Calculated properties

With G0W0@ωB97X-D3(BJ)//ωB97X-D3(BJ), we obtain for gaseous WF3(NH2) (name: amidotrifluorotungsten) (remark: not checked against measurements) a binding energy of occupied level 13 (counted from the highest, with levels of like energy grouped) of 36.1 eV and a binding energy of occupied level 14 (counted from the highest, with levels of like energy grouped) of 37.2 eV.

Calculations on gaseous Ta(NEt2) (name: (diethylamido)tantalum) with G0W0@ωB97X-D3(BJ)//ωB97X-D3(BJ) (remark: not checked against measurements) yield a binding energy of occupied level 13 (counted from the highest, with levels of like energy grouped) of 16.5 eV, a binding energy of occupied level 14 (counted from the highest, with levels of like energy grouped) of 18.9 eV, a binding energy of occupied level 15 (counted from the highest, with levels of like energy grouped) of 21.0 eV, a binding energy of occupied level 16 (counted from the highest, with levels of like energy grouped) of 23.0 eV, a binding energy of occupied level 17 (counted from the highest, with levels of like energy grouped) of 24.4 eV and a binding energy of occupied level 18 (counted from the highest, with levels of like energy grouped) of 27.5 eV.

Calculations on gaseous PH(NEtMe)2 (name: bis(ethylmethylamino)phosphine) with G0W0@ωB97X-D3(BJ)//ωB97X-D3(BJ) yield a binding energy of occupied level 13 (counted from the highest, with levels of like energy grouped) of 18.3 eV and a binding energy of occupied level 14 (counted from the highest, with levels of like energy grouped) of 19.6 eV.

With G0W0@ωB97X-D3(BJ)//ωB97X-D3(BJ), we obtain for gaseous Si(NHtBu) (name: (tert-butylamido)silicon) (remark: not checked against measurements) a binding energy of occupied level 13 (counted from the highest, with levels of like energy grouped) of 16.2 eV, a binding energy of occupied level 14 (counted from the highest, with levels of like energy grouped) of 16.9 eV, a binding energy of occupied level 15 (counted from the highest, with levels of like energy grouped) of 18.8 eV, a binding energy of occupied level 16 (counted from the highest, with levels of like energy grouped) of 22.6 eV, a binding energy of occupied level 17 (counted from the highest, with levels of like energy grouped) of 24.5 eV and a binding energy of occupied level 18 (counted from the highest, with levels of like energy grouped) of 27.8 eV.

Calculations on gaseous WO2H(OiPr) (name: hydrido(isopropoxo)dioxotungsten) with G0W0@ωB97X-D3(BJ)//ωB97X-D3(BJ) (remark: not checked against measurements) yield a binding energy of occupied level 13 (counted from the highest, with levels of like energy grouped) of 15.8 eV, a binding energy of occupied level 14 (counted from the highest, with levels of like energy grouped) of 16.6 eV, a binding energy of occupied level 15 (counted from the highest, with levels of like energy grouped) of 17.4 eV, a binding energy of occupied level 16 (counted from the highest, with levels of like energy grouped) of 20.4 eV, a binding energy of occupied level 17 (counted from the highest, with levels of like energy grouped) of 23.3 eV and a binding energy of occupied level 18 (counted from the highest, with levels of like energy grouped) of 25.4 eV.

Calculations on gaseous MnBr3 (name: manganese tribromide) with G0W0@ωB97X-D3(BJ)//ωB97X-D3(BJ) (remark: not checked against measurements) yield a binding energy of occupied level 13 (counted from the highest, with levels of like energy grouped) of 13.4 eV, a binding energy of occupied level 14 (counted from the highest, with levels of like energy grouped) of 13.6 eV, a binding energy of occupied level 15 (counted from the highest, with levels of like energy grouped) of 14.2 eV, a binding energy of occupied level 16 (counted from the highest, with levels of like energy grouped) of 14.5 eV, a binding energy of occupied level 17 (counted from the highest, with levels of like energy grouped) of 24.0 eV and a binding energy of occupied level 18 (counted from the highest, with levels of like energy grouped) of 24.1 eV.

With G0W0@ωB97X-D3(BJ)//ωB97X-D3(BJ), we obtain for gaseous Ir(hfac) (name: (hexafluoroacetylacetonato)iridium) (remark: not checked against measurements) a binding energy of occupied level 13 (counted from the highest, with levels of like energy grouped) of 17.0 eV, a binding energy of occupied level 14 (counted from the highest, with levels of like energy grouped) of 17.1 eV, a binding energy of occupied level 15 (counted from the highest, with levels of like energy grouped) of 18.1 eV, a binding energy of occupied level 16 (counted from the highest, with levels of like energy grouped) of 18.9 eV, a binding energy of occupied level 17 (counted from the highest, with levels of like energy grouped) of 19.3 eV and a binding energy of occupied level 18 (counted from the highest, with levels of like energy grouped) of 20.6 eV.

With G0W0@ωB97X-D3(BJ)//ωB97X-D3(BJ), we obtain for gaseous AsH2(hmds) (name: (bis(trimethylsilyl)amino)arsine) a binding energy of occupied level 13 (counted from the highest, with levels of like energy grouped) of 16.4 eV and a binding energy of occupied level 14 (counted from the highest, with levels of like energy grouped) of 19.6 eV.

With G0W0@ωB97X-D3(BJ)//ωB97X-D3(BJ), we obtain for gaseous FeCpMe(CO) (name: carbonyl(cyclopentadienyl)(methyl)iron) (remark: not checked against measurements) a binding energy of occupied level 13 (counted from the highest, with levels of like energy grouped) of 13.0 eV, a binding energy of occupied level 14 (counted from the highest, with levels of like energy grouped) of 13.0 eV, a binding energy of occupied level 15 (counted from the highest, with levels of like energy grouped) of 13.0 eV, a binding energy of occupied level 16 (counted from the highest, with levels of like energy grouped) of 13.4 eV, a binding energy of occupied level 17 (counted from the highest, with levels of like energy grouped) of 13.8 eV and a binding energy of occupied level 18 (counted from the highest, with levels of like energy grouped) of 14.0 eV.

With G0W0@ωB97X-D3(BJ)//ωB97X-D3(BJ), we obtain for gaseous SiH3(OiPr) (name: isopropoxysilane) (remark: not checked against measurements) a binding energy of occupied level 13 (counted from the highest, with levels of like energy grouped) of 22.7 eV, a binding energy of occupied level 14 (counted from the highest, with levels of like energy grouped) of 24.9 eV and a binding energy of occupied level 15 (counted from the highest, with levels of like energy grouped) of 31.2 eV.

Calculations on gaseous Pt(CO)3(PMe3) (name: tricarbonyl(trimethylphosphine)platinum) with G0W0@ωB97X-D3(BJ)//ωB97X-D3(BJ) (remark: not checked against measurements) yield a binding energy of occupied level 13 (counted from the highest, with levels of like energy grouped) of 18.5 eV, a binding energy of occupied level 14 (counted from the highest, with levels of like energy grouped) of 18.9 eV, a binding energy of occupied level 15 (counted from the highest, with levels of like energy grouped) of 22.9 eV, a binding energy of occupied level 16 (counted from the highest, with levels of like energy grouped) of 24.8 eV and a binding energy of occupied level 17 (counted from the highest, with levels of like energy grouped) of 34.3 eV.

Calculations on gaseous WOCl4(AsH3) (name: (arsine)tetrachlorooxotungsten) with G0W0@ωB97X-D3(BJ)//ωB97X-D3(BJ) (remark: not checked against measurements) yield a binding energy of occupied level 13 (counted from the highest, with levels of like energy grouped) of 21.8 eV, a binding energy of occupied level 14 (counted from the highest, with levels of like energy grouped) of 24.9 eV, a binding energy of occupied level 15 (counted from the highest, with levels of like energy grouped) of 25.5 eV and a binding energy of occupied level 16 (counted from the highest, with levels of like energy grouped) of 29.3 eV.

With G0W0@ωB97X-D3(BJ)//ωB97X-D3(BJ), we obtain for gaseous HfCl2(NMe2) (name: dichloro(dimethylamido)hafnium) (remark: not checked against measurements) a binding energy of occupied level 13 (counted from the highest, with levels of like energy grouped) of 16.4 eV, a binding energy of occupied level 14 (counted from the highest, with levels of like energy grouped) of 20.5 eV, a binding energy of occupied level 15 (counted from the highest, with levels of like energy grouped) of 23.5 eV, a binding energy of occupied level 16 (counted from the highest, with levels of like energy grouped) of 24.3 eV and a binding energy of occupied level 17 (counted from the highest, with levels of like energy grouped) of 27.8 eV.

Calculations on gaseous IrFCl2 (name: dichlorofluoroiridium) with G0W0@ωB97X-D3(BJ)//ωB97X-D3(BJ) (remark: not checked against measurements) yield a binding energy of occupied level 13 (counted from the highest, with levels of like energy grouped) of 14.1 eV, a binding energy of occupied level 14 (counted from the highest, with levels of like energy grouped) of 14.4 eV, a binding energy of occupied level 15 (counted from the highest, with levels of like energy grouped) of 14.6 eV, a binding energy of occupied level 16 (counted from the highest, with levels of like energy grouped) of 14.9 eV, a binding energy of occupied level 17 (counted from the highest, with levels of like energy grouped) of 15.0 eV and a binding energy of occupied level 18 (counted from the highest, with levels of like energy grouped) of 15.4 eV.

Calculations on gaseous GeCl4(py) (name: tetrachloro(pyridine)germanium) with G0W0@ωB97X-D3(BJ)//ωB97X-D3(BJ) yield a binding energy of occupied level 13 (counted from the highest, with levels of like energy grouped) of 15.3 eV, a binding energy of occupied level 14 (counted from the highest, with levels of like energy grouped) of 15.7 eV, a binding energy of occupied level 15 (counted from the highest, with levels of like energy grouped) of 16.9 eV, a binding energy of occupied level 16 (counted from the highest, with levels of like energy grouped) of 17.1 eV, a binding energy of occupied level 17 (counted from the highest, with levels of like energy grouped) of 17.7 eV and a binding energy of occupied level 18 (counted from the highest, with levels of like energy grouped) of 18.7 eV.

With G0W0@ωB97X-D3(BJ)//ωB97X-D3(BJ), we obtain for gaseous AlMe2(NMe3) (name: dimethyl(trimethylamine)aluminium) (remark: not checked against measurements) a binding energy of occupied level 13 (counted from the highest, with levels of like energy grouped) of 16.9 eV, a binding energy of occupied level 14 (counted from the highest, with levels of like energy grouped) of 17.5 eV, a binding energy of occupied level 15 (counted from the highest, with levels of like energy grouped) of 20.9 eV, a binding energy of occupied level 16 (counted from the highest, with levels of like energy grouped) of 21.1 eV, a binding energy of occupied level 17 (counted from the highest, with levels of like energy grouped) of 23.9 eV and a binding energy of occupied level 18 (counted from the highest, with levels of like energy grouped) of 29.8 eV.

With G0W0@ωB97X-D3(BJ)//ωB97X-D3(BJ), we obtain for gaseous nHexNH2 (name: hexylamine) a binding energy of occupied level 13 (counted from the highest, with levels of like energy grouped) of 16.4 eV, a binding energy of occupied level 14 (counted from the highest, with levels of like energy grouped) of 16.8 eV, a binding energy of occupied level 15 (counted from the highest, with levels of like energy grouped) of 19.3 eV and a binding energy of occupied level 16 (counted from the highest, with levels of like energy grouped) of 19.5 eV.

Calculations on gaseous ZrCp2 (name: bis(cyclopentadienyl)zirconium) with G0W0@ωB97X-D3(BJ)//ωB97X-D3(BJ) (remark: not checked against measurements) yield a binding energy of occupied level 13 (counted from the highest, with levels of like energy grouped) of 26.5 eV, a binding energy of occupied level 14 (counted from the highest, with levels of like energy grouped) of 33.4 eV, a binding energy of occupied level 15 (counted from the highest, with levels of like energy grouped) of 34.6 eV and a binding energy of occupied level 16 (counted from the highest, with levels of like energy grouped) of 35.2 eV.

Calculations on gaseous CoCp(NH3) (name: ammine(cyclopentadienyl)cobalt) with G0W0@ωB97X-D3(BJ)//ωB97X-D3(BJ) (remark: not checked against measurements) yield a binding energy of occupied level 13 (counted from the highest, with levels of like energy grouped) of 13.9 eV, a binding energy of occupied level 14 (counted from the highest, with levels of like energy grouped) of 16.5 eV, a binding energy of occupied level 15 (counted from the highest, with levels of like energy grouped) of 16.9 eV, a binding energy of occupied level 16 (counted from the highest, with levels of like energy grouped) of 18.3 eV, a binding energy of occupied level 17 (counted from the highest, with levels of like energy grouped) of 21.4 eV and a binding energy of occupied level 18 (counted from the highest, with levels of like energy grouped) of 25.8 eV.